Simulation summary

Ca<sub>2</sub>LaZn<sub>3</sub> (space group No. 123)
functional: DFT-r2SCAN
ΔE<sub>f</sub>: -0.26 eV atom⁻¹

Ni<sub>2</sub>Si (space group No. 129)
functional: DFT (LDA)
remark: doubtful: it includes the strain energy of another functional's geometry
ΔE<sub>f</sub>: -0.56 eV atom⁻¹
experiment: Ni2Si (anti-PbCl2 type, low-temperature form, Pnma): formation enthalpy -0.455 eV/atom (298 K)

BaSr<sub>2</sub>Ca<sub>4</sub> (space group No. 156)
functional: AM05
remark: doubtful: it includes the strain energy of another functional's geometry
ΔE<sub>f</sub>: 0.08 eV atom⁻¹

Zr<sub>2</sub>N<sub>2</sub>O (space group No. 139)
functional: DFT-r2SCAN
ΔE<sub>f</sub>: -2.36 eV atom⁻¹

tau4-FeAl<sub>3</sub>Si<sub>2</sub> (space group No. 60)
functional: WC
remark: doubtful: it includes the strain energy of another functional's geometry
ΔE<sub>f</sub>: -0.30 eV atom⁻¹

ordered Mg<sub>0.5</sub>Zn<sub>0.5</sub>Se (space group No. 65)
functional: DFT-HSE06
ΔE<sub>f</sub>: -1.10 eV atom⁻¹

Ge<sub>3</sub>Te<sub>4</sub> (space group No. 166), two-dimensional (2D) nanosheet, 1 layer thick
functional: r2SCAN+rVV10
ΔE<sub>f</sub>: 0.02 eV atom⁻¹

CoCu3Ni (space group Cm)
functional: PET-OMat-S (machine-learned potential)
ΔE<sub>f</sub>: 0.10 eV atom⁻¹

ordered Cs<sub>0.5</sub>K<sub>0.5</sub>C (space group No. 62)
functional: DFT-HSE06
ΔE<sub>f</sub>: 0.24 eV atom⁻¹

InGa<sub>2</sub>Te<sub>4</sub> (space group No. 121)
functional: DFT-HSE06
remark: doubtful: it includes the strain energy of another functional's geometry
ΔE<sub>f</sub>: -0.33 eV atom⁻¹

Mo<sub>2</sub>Ir<sub>3</sub>Pt<sub>3</sub> (space group No. 6)
functional: MACE-MPA-0 (machine-learned potential)
ΔE<sub>f</sub>: -0.24 eV atom⁻¹

La<sub>2</sub>ScTe<sub>2</sub>S<sub>2</sub> (space group No. 139)
functional: r2SCAN+D3(BJ)-ATM
ΔE<sub>f</sub>: -2.09 eV atom⁻¹